orthorhombic silicon carbodiimide nitride (Aea2), substitutional Cr on the Si site (Cr_Si) by r2SCAN -> r_min(Cr–N), charge state q = +2 1.72 Å, off-center displacement of Cr (charge state +2) 0.05 Å, r_min(Cr–N), charge state q = +1 1.76 Å, off-center displacement of Cr (charge state +1) 0.02 Å, r_min(Cr–N), charge state q = 0 1.79 Å, off-center displacement of Cr (charge state 0) 0.10 Å
wurtzite AlN with Y on 33.3% of the cation sites, (0001) film at +2% biaxial strain, one quasi-random Al32Y16N48 cell, lowest unconstrained path found for polarization reversal in 48 formula units by PBEsol (remark: not checked against measurements) -> energy barrier for polarization reversal 36.4 meV per formula unit
bixbyite indium sesquioxide, substitutional Mo on the In site paired with substitutional Mg on the In site (Mo_In–Mg_In), in its lowest form at each charge by DD-r2SCAN (remark: the supercell may bias an open shell's anisotropy; not checked against measurements) -> lowest principal value of the elastic dipole tensor for q = +1, E_F = E_VBM (positive = expansive) -10.4 eV, second-largest principal value of the elastic dipole tensor P_ij at q = +1 with the Fermi level at the valence band edge (positive sign for expansion) -9.0 eV, most positive principal value of the elastic dipole tensor for charge state +1, Fermi level pinned at the VBM (positive for an expansive defect) -7.0 eV
cubic gallium(III) arsenide (F-43m), Ni_Ga at the As core of the 30° Shockley partial dislocation, Burgers vector 1/6⟨112⟩, line along ⟨110⟩, glide plane (111), core structure: glide set, with its core atoms paired along the line, one defect per 16.0 Å of line by dielectric-dependent r2SCAN hybrid on r2SCAN geometries (remark: the same calculation in r2SCAN missed its lab check in Si; includes the potential of a charged line, which depends on the cell) -> binding energy to the dislocation in charge state -1 (positive = attractive) 0.61 eV
β-Ga2O3 (C2/m), Tc on Ga's site, charge +3, spin 1/2, on the Ga site with 4 O at a mean 1.84 Å, about Cs symmetry, nucleus: O with 1 Tc at 1.73 Å and 2 Ga at 2.19 to 2.20 Å, 1.73 Å from the atom with the most spin by r2SCAN on HSE06 geometries (remark: in a test radical the isotropic part was over 25% off the all-electron value) -> isotropic hyperfine parameter a for ¹⁷O -11.5 MHz, ¹⁷O anisotropic HFCC A_aniso (A∥ = A_iso + 2A_aniso) -15.4 MHz
hydrogen interstitial defect in amorphous In-Mg-Zn oxide of metal composition In:Mg:Zn = 3:1:2, mean over 3 sites with 1 In + 1 Zn around the site by HSE06 (remark: a learned potential made the glass; not checked against measurements; in r2SCAN it would probably ionise first at some sites) -> lowest barrier for a single H hop between metal atoms, charge state -1 0.70 eV
Rh(hfac)(CO)2 adsorbed on Rh(111) precovered with 0.6 hfac per nm², 1.57 nm² cell, hfac: hexafluoroacetylacetonate by rev-vdW-DF2 -> longest C–C bond in the adsorbed species 1.55 Å, longest C-F bond length in the adsorbate 1.36 Å
diamond cubic Si (Fd-3m), Au on Si's site next to interstitial Fe, charge +1, spin 1, about Cs symmetry, nucleus: Si with 4 Si at 2.35 to 2.36 Å, 4.94 Å from the atom with the most spin by DD-PBE0 on HSE06 geometries (remark: may be spin-contaminated) -> Voronoi spin population of the atom -0.019 electrons
a-C:H (36% H) containing one added Ir atom, charge 0, mean over cells' lowest sites by HSE06 on r2SCAN geometries (remark: not checked against measurements; the glass is a bond-switching model; charge or spin leaves the guest in some cells) -> solution energy relative to an isolated Ir atom -4.53 eV
amorphous In-Zn-O with In:Zn = 1:3, Zn atom (bonded to 4 O; 3.74 Å from the defect) at interstitial H (charge -1; as H on metal; nearest metals Zn at 1.6 Å, Zn at 2.4 Å, Zn at 2.4 Å, Zn at 2.7 Å and Zn at 3.2 Å) by HSE06 on r2SCAN geometries (remark: such values missed their lab check; a learned potential made the glass; usually not the lowest form at this charge; includes a lasting rearrangement of the glass) -> ⁶⁷Zn quadrupolar coupling constant C_Q -14.2 MHz
w-aluminium nitride, substitutional S on the N site paired with substitutional B on the Al site (S_N–B_Al), charge 0, spin 1/2, about Cs symmetry, nucleus: Al with 4 N at 1.88 to 1.92 Å, 2.49 Å from the atom with the most spin, mean of 2 alike by r2SCAN on HSE06 geometries (remark: this charge is never the stable one; the isotropic part lacks core polarization) -> a_iso(²⁷Al) -11.4 MHz, b(²⁷Al) = (A_∥ − A_iso)/2 5.20 MHz
a-In–Ga–Zn–O with cation ratio In:Ga:Zn = 2:3:1, In atom (bonded to 6 O; 3.41 Å from the defect) at an O vacancy holding two H (charge 0; as two H on metals; the missing O was bonded to 2 In and 2 Ga; nearest metals Ga at 2.2 Å, In at 2.3 Å, In at 2.4 Å, Ga at 2.5 Å and In at 3.4 Å) by HSE06 on r2SCAN geometries (remark: such values missed their lab check, which had only other elements; a learned potential made the glass) -> C_Q (e²qQ/h) of ¹¹⁵In -200 MHz
La2Si2O7 glass, one triplet O2 molecule, at one cell's bottleneck, in a ring of 2 La, 2 Si and 4 O atoms, centred 2 Å from the nearest atom of the undisturbed glass, closest contact O to O 2.37 Å by r2SCAN+rVV10 (remark: not checked against measurements; a learned potential made the glass; bonds of the glass change; the search can miss sites where the gas takes an electron or reacts; a lower path may be missing) -> percolation barrier for permeation through the glass, measured from the free gas 1.76 eV, bottleneck energy of the easiest diffusion path through the glass, relative to the most stable site 1.70 eV, change in the permeation barrier due to zero-point motion 0.06 eV
a-In–Ga–Zn–O with cation ratio In:Ga:Zn = 1:4:1, O atom (neighbours Ga at 1.82 Å (which has 4 O), Ga at 1.87 Å (5 O), Ga at 2.03 Å (5 O); 2.81 Å from the defect) at an O vacancy (charge 0; the missing O was bonded to 1 In and 2 Ga; nearest metals Ga at 1.8 Å, In at 1.8 Å, Ga at 2.6 Å, Ga at 3.3 Å and Ga at 3.3 Å) by HSE06 on r2SCAN geometries (remark: such values missed their lab check; a learned potential made the glass) -> ¹⁷O QCC (C_Q) 5.16 MHz, EFG asymmetry parameter η 0.53
bare (0001)-oriented ruthenium surface, surface Ru atom (bonded to H and 9 Ru; level with the adsorbate-free surface's top heavy atom) beside intact adsorbed Zr(NEtMe)4, coverage 0.63 per nm² by r2SCAN ΔSCF on r2SCAN+rVV10 geometries (remark: its lab check passed, but had no case like this) -> Ru 3d5/2 core-level binding energy (CLBE, Fermi-level reference, aligned to one measured peak) 279.68 eV, Ru 3d5/2 BE shift from the substrate signal -0.32 eV, initial-state part of BE(Ru 3d5/2) − BE(substrate Ru 3d5/2) -0.27 eV, ΔBE_final(Ru 3d5/2) vs. substrate peak -0.05 eV
substitutional Nb on the Si site 4.5 Å below the Mo/Si-terminated (110) surface of tetragonal MoSi2 by rev-vdW-DF2 -> vertical position of Nb above the clean surface's outermost atoms -4.41 Å, off-centre displacement of the niobium atom 0.14 Å, d_min(Nb–Mo) 2.61 Å, d_min(Nb–Si) 2.65 Å, q_Bader(Nb) 0.87 e, Δr_max (host atoms) 0.15 Å
the reaction SiCl2I* → SiCl2* + I* on Si-terminated HfSi(210) (axes b < c < a) by rev-vdW-DF2 -> transition-state Si–I bond length for the bond being broken 3.30 Å, magnitude of the TS imaginary frequency with the slab atoms held fixed 62 cm-1, net Bader charge of the adsorbate at the transition state -0.89 e, ZPE correction to the forward barrier -0.01 eV
hexagonal Ti2AlN (P63/mmc), cleavage fracture on (10-10) planes, MAX-phase structure, a corrugated cut whose sides interlock by 0.86 Å, with Al outermost on both sides by r2SCAN+rVV10 on r2SCAN geometries (remark: not checked against measurements) -> Griffith work of fracture after relaxation in a 1×1 in-plane cell (both fracture surfaces together) 4.23 J m-2
OH-terminated α-Al2O3(0001) with 15.3 bridging OH nm⁻², band of the O-H stretch of hydrogen-bonded OH bonded to two Al (the higher in wavenumber of 2 such; one mode per cell) at the reacting site after the step O-H* + SiPh(OMe)3 → O-SiPh(OMe)2* + MeOH, 1.4 nm² cell by PBEsol (remark: not checked against measurements; the product may have lower forms) -> infrared intensity per cell for polarization perpendicular to the surface 120 km/mol
reaction OH* → H* + O* on Si-terminated IrSi(011) (axes b < a < c) precovered with 15.3 Si per nm², 1.57 nm² cell by rev-vdW-DF2 (remark: this method missed its lab check on clean surfaces' barriers; the barrier may be too high, as the path starts above the reactants' lowest state; the surface itself rearranges; the layer is metastable) -> energy barrier for the surface reaction from the adsorbed initial state 0.81 eV, ΔE_TS relative to the clean surface (gas-phase reference for both) -0.78 eV
AbC CaB-stacked SnSSe on ZrSe2, with SnSSe ordered Se-Sn-S from the bottom, sites lettered from the bottom, anions in capitals, strained to a common lattice by HSE06-D3(BJ) on r2SCAN+rVV10 geometries (remark: not checked against measurements; sensitive to the layer spacing, which this method didn't relax) -> stacking energy relative to AbC AbC 133.98 meV per unit cell
amorphous In-Zn-O with In:Zn = 1:5, Zn atom (neighbours O at 1.93, 1.94, 1.97 and 2.09 Å; nearest metal Zn at 2.97 Å; 2.36 Å from the defect) at interstitial H (charge +1; as a hydroxyl; nearest metals Zn at 2.4 Å, Zn at 2.6 Å, Zn at 2.6 Å, Zn at 2.8 Å and Zn at 2.9 Å) by HSE06 on r2SCAN geometries (remark: such values missed their lab check; a learned potential made the glass; includes a lasting rearrangement of the glass) -> ⁶⁷Zn quadrupolar coupling constant C_Q 20.4 MHz, EFG asymmetry parameter η 0.22
H3PO4-assisted hydrolysis of the Si–H bond in SiF3-H in aqueous solution, 3 further explicit waters, etchant at 1 mol/L, associative path by ωB97M-V/SMD//B3LYP-D4 (remark: this method missed its lab check) -> Δ‡G at 25 °C (greatest increase from the reactants or any preceding local minimum) 72.8 kJ mol⁻¹, lg(k/s⁻¹) per bond from Eyring theory at 25 °C and c(etchant) = 1 mol/L 0.0, log k_2 (Eyring, per bond, k_2 in M⁻¹ s⁻¹, 25 °C, infinite dilution) 0.0
TiN(100) (clean surface), F atom (bonded to C, and to Ti of the surface) of intact adsorbed CF3, coverage 0.86 per nm² by r2SCAN ΔSCF on r2SCAN+rVV10 geometries (remark: not checked against measurements) -> BE(F 1s) + Φ(adsorbate-free surface) − BE(F 1s, F bonded to H in HF gas) -5.24 eV, F 1s BE shift, initial-state part (adsorbate-free surface WF added, reference: F bonded to H in gas-phase HF) -0.67 eV, F 1s BE shift due to final-state effects, referenced to F bound to H in HF vapor (WF of the adsorbate-free surface added to the BE) -4.57 eV